First-principles data

Task: estimate the r2SCAN result for monoclinic Sc$_{6}$As$_{2}$SeS$_{3}$ (#5).
Answer: mean distance from Se to its 6 nearest neighbours 2.753 Å and mean distance from S to its 6 nearest neighbours 2.648 Å